At the DFT-r2SCAN level, an O atom (bonded to 1 In and 2 Ga; 3.13 Å from the defect) at an O vacancy holding one H (charge +1; as H on metal; the missing O was bonded to 3 In and 1 Ga; nearest metals In at 1.9 Å, In at 2.5 Å, In at 2.6 Å, Ga at 2.7 Å and Zn at 3.0 Å) in amorphous oxide with a metal composition of In:Ga:Zn = 1:2:1 (remark: not checked against measurements; a learned potential made the glass; includes a lasting rearrangement of the glass; without the cell's charged background, about 0.2 eV higher per unit of positive charge; with the core hole its sign may differ) shows an O 1s binding energy shift without final-state effects, relative to the O average in the defect-free film of 0.25 eV and a change in the atom's initial-state O 1s binding energy on introducing the defect of -0.13 eV.
According to RPBE, the fluorite CoSi2 Σ11 (113)[1-10] symmetric tilt boundary with Mn replacing Co (solute coverage 1.07 atoms/nm²) (remark: not checked against measurements) has a segregation energy from the same sort of site in bulk CoSi2 (negative if bound) at the most stable site of -0.99 eV.
According to PBEsol ΔSCF on r2SCAN+rVV10 geometries, an N atom (in N2, which has no bond to the surface; bonded to N; one of 2 alike) of reacted N2O (split into N2 (with no bond to the surface) and O (on Ge)) on Ge(100)-p(2×2) (clean, buckled dimers) (0.78 nm⁻² coverage) (remark: other products may be lower; less sure, as electrons probably drifted into a level that the hole pulls down; a charge-transfer final state, so the main line may lie higher) has a BE(N 1s) relative to E_vac of the surface prior to adsorption (single-line experimental calibration) of 405.38 eV.
At the rev-vdW-DF2 level, clean C54-TiSi2(001) with adsorbed TaF5 (not dissociated, surface concentration 0.64E14 cm-2) (remark: the thin slab distorts; the surface is metastable, as it has a lower form; at best metastable, as a reacted form is lower in r2SCAN+rVV10) shows a length of the shortest adsorbate-to-surface Ta-Si bond of 2.63 angstrom.
At the DFT-r2SCAN level, a B–Mg defect pair (B_Si–Mg_Si) in α-quartz silica (P3221, No. 154) (charge 0, C1 symmetry, atom: the defect's B, with 3 O as neighbours) shows an on-site IFC along the stiffest principal axis (rest of the lattice fixed) of 54.3 eV/Å², a second-largest eigenvalue of the single-atom Hessian (all other atoms frozen) of 48.6 eV/Å² and a smallest eigenvalue of the on-site force-constant matrix with all other atoms held fixed of 14.6 eV/Å².
According to ωB97M-V//ωB97X-D3(BJ), the gas-phase dissociative electron attachment e⁻ + SiHFBr → SiHBr⁻ + F (remark: not checked against measurements) has a thermochemical threshold E_th(0 K) of 3.75 eV.
According to B2GP-PLYP-D3(BJ)//ωB97X-D3(BJ), the gas-phase dissociative electron attachment e⁻ + ZrCl3(OSiMe3) → ZrCl2(OSiMe3)⁻ + Cl (remark: not checked against measurements) has a thermochemical threshold E_th(0 K) of 4.05 eV.
According to rev-vdW-DF2 on r2SCAN+rVV10 geometries, single antimony adatom on suspended monolayer SnS2 (1T polytype) without defects (remark: not checked against measurements) has an energy barrier for passing through the monolayer from the landing site of 2.81 eV and an E_b for penetration through the sheet, from the most stable site of 2.91 eV.
At the HSE06-D3(BJ)//r2SCAN+rVV10 level, the reaction Mg(C5H5)2(g) + H* → MgC5H5* + C5H6(g) (exchange with a surface group; the molecule's C atom bonds to the surface group's H atom, and the rest of the molecule stays on the surface) at a surface P atom on H-covered GaP(001)-2×2 (one H on each dimer, 1.18 nm² cell) (remark: not checked against measurements) shows a pre-reaction adsorption energy, negative when bound of -0.96 eV, a reaction energy ΔE, separated reactants → separated products of -0.10 eV, an energy of reaction from isolated reactants to adsorbed products, before any product desorbs of -0.60 eV and an energy needed to release the adsorbed product into the gas phase of 0.50 eV.
At the r2SCAN+rVV10//rev-vdW-DF2 level, N2(ads) → 2 N(ads) on Rh(111) covered with 7.9 NH nm⁻² (A = 1.01 nm²) (remark: the same calculation in rev-vdW-DF2 missed its lab check on clean surfaces' barriers; the layer rearranges into a higher form than its reference, and a lower one may exist; the slab's lower magnetic state isn't used) shows an activation energy from the adsorbed reactant of 3.53 eV, a reverse barrier height, E_b,rev, from products at infinite separation on the surface of 1.97 eV, a TS energy vs. gas-phase reactant of 3.13 eV and a difference in gas-referenced transition-state energy between the covered and clean surfaces (covered − clean) of 1.68 eV.
According to B2GP-PLYP-D3(BJ)//ωB97X-D3(BJ), the gas-phase dissociative ionization e⁻ + InF(NH2) → InF⁺ + NH2 + 2 e⁻ (remark: not checked against measurements) has a thermochemical threshold E_th(0 K) of 10.81 eV.
According to r2SCAN+rVV10, the reaction Si-H* + MoCl5 → Si-MoCl4* + HCl (ligand exchange on a hydrogen-ended surface) on H-terminated Si(100)-(2×1) with one H per dimer atom (surface supercell of 1.18 nm²) (remark: not checked against measurements) has a pre-reaction adsorption energy, negative when bound of -0.72 eV, a reaction energy ΔE, separated reactants → separated products of -0.27 eV, an energy of reaction from isolated reactants to adsorbed products, before any product desorbs of -0.46 eV and an energy needed to release the adsorbed product into the gas phase of 0.20 eV.
According to binary-encounter-Bethe (BEB) theory on Hartree-Fock orbitals with an ωB97M-V threshold, gaseous SiCl(NMe2)2 (name: chlorobis(dimethylamido)silicon) (remark: not checked against measurements) has a peak value of the total electron ionisation cross-section Q_ion of 21.2 Å² and an electron energy E_max at peak ionization cross section of 74 eV.
According to binary-encounter-Bethe (BEB) theory on Hartree-Fock orbitals with an ωB97M-V threshold, gaseous Mo(EtCp)H2 (name: (ethylcyclopentadienyl)dihydridomolybdenum) (remark: not checked against measurements; Hartree-Fock's electronic state may differ from DFT's) has a k_iz (Maxwellian, T_e = 2 eV) of 8.5e-16 m³/s, a k_iz (Maxwellian, T_e = 3 eV) of 5.7e-15 m³/s, a k_iz (Maxwellian, T_e = 5 eV) of 3.2e-14 m³/s and a k_iz (Maxwellian, T_e = 10 eV) of 1.6e-13 m³/s.
According to scalar-relativistic PBE0, an isolated system of one neutral scandium atom and one neutral selenium atom (vs. E_cm, classical scattering on the repulsive part of V(r), lowest state found) (remark: not checked against measurements) has a momentum-transfer cross section at 100 eV of 3.97 Å², a momentum-transfer cross section at 300 eV of 2.37 Å², a momentum-transfer cross section at 1000 eV of 1.17 Å² and a momentum-transfer cross section at 3000 eV of 0.577 Å².
At the DFT-PBEsol level, Mg and Hf co-doped wurtzite AlN (8.33% and 8.33% of cation sites, respectively) ((0001) thin film under -3% biaxial strain, one quasirandom Al40Mg4Hf4N48 supercell, monodomain state) (remark: not checked against measurements) shows a piezoelectric tensor element e33 of 1.35 C/m², a piezoelectric tensor element e31 of -0.83 C/m², a piezoelectric tensor element e15 of -0.57 C/m² and an e31,f of -1.28 C/m².
At the r2SCAN+rVV10 level, the reaction O-H* + MoO2Cl2 → O-MoO2Cl* + HCl at a full inhibitor layer of acetylacetone (enol) (bound by Hacac + OH* → C5H7O2* + H2O; 3.6 per nm²), less one molecule per cell, on amorphous Al2O3 with 7.2 OH per 100 Å² of surface (supercell area of 1.11 nm²) (remark: not checked against measurements; one patch of a glass that a learned potential made; the slab has a lower form) shows a ΔE_r for forming the adsorbed products from the non-interacting reactants of -0.99 eV and an overall reaction energy, separated reactants to separated products of -0.80 eV.
At the DFT-r2SCAN level, an O atom (bonded to 1 In, 1 Ga and 1 Zn; 3.63 Å from the defect) at interstitial H (charge -1; as a hydroxyl; nearest metals Zn at 2.5 Å, Ga at 2.6 Å, Ga at 2.6 Å, Zn at 2.7 Å and In at 3.0 Å) in non-crystalline InGaZnO4 (remark: not checked against measurements; a learned potential made the glass; it may ionize in a larger cell; metals trap two of the electrons, and in HSE06 such forms are almost never as stable as charge +1; includes a lasting rearrangement of the glass; without the cell's charged background, about 0.2 eV higher per unit of positive charge; with the core hole its sign may differ) shows an O 1s binding energy shift without final-state effects, relative to the O average in the defect-free film of 0.16 eV and a change in the atom's initial-state O 1s binding energy on introducing the defect of -0.02 eV.
At the DFT-PBEsol level, Ca-doped m-HfO2 (P21/c), 3.12 cat% Ca, with 1.56% compensating O vacancies (zero stress, one Hf31CaO63 special quasirandom structure (SQS)) (remark: not checked against measurements) shows a direction-averaged optical permittivity of 4.88.
According to DFT-r2SCAN, HfO2 (P21/c) (baddeleyite structure, axes a < b < c, β = 100°, in biaxial tension in (010), equal strains in the plane, free along its normal) (remark: past the first instability in r2SCAN) has a minimum phonon frequency over q-points commensurate with a small supercell at a biaxial strain of 5% (excluding acoustic modes at Γ, imaginary given as negative) of 2.17 THz and a minimum phonon frequency over q-points commensurate with a small supercell at a biaxial strain of 6% (excluding acoustic modes at Γ, imaginary given as negative) of 1.85 THz.
At the r2SCAN with a full core hole level, an O atom (neighbours In at 2.06 Å (which has 4 O), In at 2.20 Å (6 O), In at 2.20 Å (6 O), In at 2.42 Å (5 O); 2.83 Å from the defect) at an O vacancy (charge 0; the missing O was bonded to 2 In and 1 Ga; nearest metals Ga at 1.8 Å, In at 2.1 Å, In at 2.6 Å, In at 3.1 Å and In at 3.2 Å) in amorphous oxide with a metal composition of In:Ga:Zn = 10:1:1 (remark: such values missed their lab check; a learned potential made the glass; it may ionize in a larger cell) shows an O K-edge XANES onset shift (same atom, with defect minus without) of -0.57 eV and a ΔE_centroid (O K-edge XAS, relative to the same atom without the defect) of 0.06 eV.
According to rev-vdW-DF2//r2SCAN+rVV10, the etch step CF4(g) → CF3 (on 1 Ru) + F (on 3 Ru) (CF4 breaking its C-F bond) on pristine Ru(0001) surface (cell area 1.01 nm²) (remark: not checked against measurements) has an activation energy from the adsorbed state of 1.57 eV, a transition state energy with respect to the separated reactants of 1.45 eV, a reverse barrier of 2.21 eV and a highest overall barrier between any state and a later state on the energy profile of 1.57 eV.
At the scalar-relativistic Hartree-Fock level, an isolated system of one neutral gold atom and one neutral lead atom (lowest potential curve found, separated-atom asymptote set to zero) (remark: not checked against measurements; lacks spin-orbit coupling, which matters here) shows an interaction potential at an internuclear distance of 2 Å of 4.509 eV, an interaction potential at an internuclear distance of 2.2 Å of 1.005 eV and an interaction potential at an internuclear distance of 2.4 Å of -0.391 eV.
According to transition-state theory on r2SCAN+rVV10, one HF molecule in hydrogenated amorphous silicon carbonitride (SiCN:H) with 39% H (modelled as Si36N22C28H54) (remark: not checked against measurements; the glass is a bond-switching model; for the intact gas, which may also react with the glass; uncertain by an order of magnitude or more; a real film may be far more permeable; in some cells a lower path may be missing, or the barrier is only a lower bound for its path, or the top is approximate, as no saddle converged, or what the saddle joins is unconfirmed) has a dilute-gas permeability at 200 °C (log10 of the value in mol/(m s Pa), median of 5 cells) of -12.3 and a dilute-gas permeability at 400 °C (log10 of the value in mol/(m s Pa), median of 5 cells) of -12.8.